First-principles data

With optB88-vdW, we obtain for a neutral Ta vacancy in alpha-Ta2C in P-3m1 (27-atom cell) a near-Fermi-level density of states (DOS, window half-width ≈ 0.4 eV) of 0.421 states/eV per atom. Calculations on CoCuSi$_{2}$ in Pmc2$_{1}$, #26 with GGA-PBE yield a near-Fermi-level density of states (DOS, window half-width ≈ 0.4 eV) of 0.311 states/eV per atom.